Simulation summary

At the r2SCAN ΔSCF on r2SCAN+rVV10 geometries level, a surface Al atom (bonded to 3 N, and to Cl of the adsorbate; 1.7 Å below the adsorbate-free surface's top heavy atom; one of 2 alike) beside intact adsorbed TiCl4 on (0001) surface of AlN with three fluorine atoms for every four outermost aluminum atoms (areal coverage of 1.00 per square nanometer) (remark: its lab check passed, but had no case like this; the slab has an unscreened polarization field; a bond of the surface opens) shows a final-state contribution to the Al 2p3/2 core-level shift relative to the substrate peak of 0.05 eV.